DFT results

According to DFT-r2SCAN, rhombohedral VAlO2 (R-3m) (remark: doubtful: the cells may be in different spin or electronic states, so their differences needn't come from the stated change; without LO-TO splitting) has a highest zone-center phonon of 628 cm⁻¹.
According to DFT (LDA), monoclinic Hg2PCl2 (C2/m) has a formation energy of -0.55 eV per atom.
According to DFT-r2SCAN, tetragonal CsNaHgSe2 (I-4m2) has a hole mass (harmonic mean over directions) of 0.421 m_e.
At the DFT-PBEsol level, rhombohedral In4PAs2Sb (R3m) shows an elastic constant C44 of 21.95 GPa, a Poisson's ratio (Hill average) of 0.304, a Vickers hardness (empirical estimate) of 3.642 GPa, a longitudinal speed of sound in a polycrystal of 3.963 km/s, a transverse speed of sound in a polycrystal of 2.104 km/s and an elastic Debye temperature of 227.8 K.